Task: estimate the r²SCAN+rVV10 result for Y4O3(O2)3 [#10].
Answer: formation energy from the elements -2.96 eV/atom

When CdGeAs2 (I-42d) is measured, the formation enthalpy is -64.8 kJ/mol.
Q: What does r²SCAN+rVV10 give for chalcopyrite CdGeAs2 [#122]?
A: The formation energy from the elements is -0.13 eV/atom.

Q: What does r²SCAN+rVV10 give for AlBPN [#160]?
A: The formation energy from the elements is -0.90 eV/atom.

Q: What does r²SCAN+rVV10 give for HfNi12In2Ga13 [I-4m2]?
A: The formation energy from the elements is -0.34 eV/atom.